First-principles data

With Stillinger-Weber (force field), we obtain for CdZnSeTe (space group P3m1) (+0.8% uniaxial strain along [11-20]) a softest optical mode frequency at q = 0 (negative if unstable) of 68.76 cm^-1.
With LDA, we obtain for In2TeS (space group Amm2) a mass density of 6.065 g/cm3, a mean distance to the closest neighbouring atom of 2.728 angstrom, a length of lattice vector a of 6.705 angstrom, a lattice parameter b of 11.35 angstrom and a c-axis length of 11.21 angstrom.
With PBEsol, we obtain for a two-dimensional structure of KI (potassium iodide) a calculated energy band gap of 4.13 eV.
With r²SCAN+D3(BJ), we obtain for HfZrSn2S8 (space group Pm) (+2% biaxial strain in the (001) plane) a hole eff. mass (directional harmonic avg.) of 0.665 mₑ.
Calculations on SiO2 (silicon(IV) oxide) (space group P6_222) (-3% biaxial strain in the (0001) plane, other dimensions held) with PBEsol (remark: doubtful) yield an elastic strain energy of 23.15 meV/atom.
With r2SCAN, we obtain for MgZnSSe (space group P3m1) a mean atomic volume of 22.7 A^3/atom.
Calculations on Na4AuCuP2 (space group C2/m) with PBE (remark: doubtful) yield an electron effective mass m* of 0.23 mₑ.
With RPBE, we obtain for InGaAlP3 (space group P3m1) an elastic modulus C13 of 32.85 GPa, an elastic modulus C33 of 140.3 GPa and an elastic modulus C44 of 35.49 GPa.